First-principles data

HSE03 gives SrCa3MgIn3 [No. 166] (R-3m configuration, 25% heteroatomic pairs) a theoretical bandgap of 0.0 eV. HISS predicts that Ca4Ni4Si3Ge [No. 146] has a theoretical bandgap of 0.0 eV. PBEsol predicts that In4NPBi2 [No. 156] has a theoretical bandgap of 0.0 eV. HSE06 predicts that RaSb2O6 [No. 162] (+3% (0001) biaxial strain) has a theoretical bandgap of 4.0 eV. HSE06 predicts that SnSb2Te4 [No. 166] has a theoretical bandgap of 0.5 eV. HSE06 predicts that V5NiGe4 [No. 6] has a theoretical bandgap of 0.0 eV. PBEsol+DMFT predicts that Na2MnSnSe4 [I-4] (-1.2% uniaxial strain along [001]) has a theoretical bandgap of 1.5 eV. PBEsol predicts that Cu5SnSi [No. 123] (-2% uniaxial deformation along [110]) has a theoretical bandgap of 0.0 eV. GW (G₀W₀@r²SCAN) gives Ag2SiS3 [P21/c] (+3% uniaxial strain along [010], other dimensions held) a theoretical bandgap of 2.5 eV. HSE06 gives PdAgZnAl [No. 129] a theoretical bandgap of 0.0 eV. MS-PBEl gives Sr2LiAuO4 [P4/mmm] a theoretical bandgap of 1.7 eV. r²SCAN+D3(BJ)-ATM predicts that C12H8AgN5O3 [No. 5] (at a pressure of 2 GPa) has a theoretical bandgap of 1.8 eV. HSE06+D3(BJ) gives C18H14O2Te2 [No. 2] a theoretical bandgap of 1.3 eV. LDA predicts that Cd2Al2Se3Te2 [P-3m1] has a theoretical bandgap of 0.8 eV. HSE06 predicts that MgPb3S4 [No. 12] (biaxially strained by +2% in the (001) plane, cell otherwise fixed) has a theoretical bandgap of 1.5 eV. PBEsol gives Ge4SSeTe2 [No. 160] (R3m configuration, 30% heteroatomic pairs) a theoretical bandgap of 0.3 eV.